{"compound": "N2O on clean β-Ga2O3(010)", "system": "undissociated, 0.73 molecules/nm²", "method": "r2SCAN+rVV10", "remark": "the surface is metastable, as it has a lower form", "length of the shortest adsorbate-to-surface N-Ga bond [Å]": 2.17, "maximum change in N–O bond length upon adsorption [Å]": -0.021, "largest change in N-N bond length on adsorption [Å]": 0.002}